DFT results

interstitial O in amorphous Ga-Zn-O with an Ga/Zn atomic ratio of 5/1, at a site where it rests at charge 0 as a peroxide ion, with O bonded to Ga at 1.89 Å, and O bonded to Ga at 1.93 Å, Ga at 1.96 Å, Fermi level at the conduction band minimum, against ½O2 | DD-PBE0 (remark: a learned potential made the glass; not checked against measurements, and a related check on crystals missed; one site in one model) | energy required to form the defect in charge state 0: 0.94 eV | energy required to form the defect in charge state -2: -2.79 eV
MoH2(cyclo[C(CHCH3)CHCHCHCH])(EtCp) adsorbed on Mo(110) | rev-vdW-DF2 (remark: this method missed its lab check) | E_form (ref. Mo(s), CH₄(g), H₂(g)): 9.15 eV
Mo(HI)(NH)I₃ on Mo/N-terminated β-Mo₂N(001) | rev-vdW-DF2 (remark: this method missed its lab check; the program warned about an electronic state; some starts fell apart, so it may be short-lived) | ΔE_f [Mo(s), HI(g), NH₃(g), H₂(g) reference]: -6.45 eV
F occupying the oxygen site in amorphous 4:2:3 In-Ga-Zn oxide, at an O site originally bonded to Ga at 1.89 Å, Ga at 1.92 Å, In at 2.29 Å, In at 2.30 Å, Fermi level at the conduction band minimum, against ½F2 and ½O2 | DFT-HSE06 (remark: a learned potential made the glass; not checked against measurements; one site in one model) | energy required to form the defect in charge state +1: -0.84 eV | energy required to form the defect in charge state -1: 1.29 eV